Simulation summary

When a freestanding sheet of TaS2 (uniaxial strain ε_yy = -2.4%, y in-plane and ⊥ shortest lattice vector) is calculated with GGA-PBEsol, the workfunction is 5.92 eV.

We ran DFT-LDA on a freestanding sheet of TaMoS2Se2 (uniaxial Δa/a_0 = +1%, with a the shortest lattice vector) (remark: doubtful) and found that its workfunction is 6.08 eV.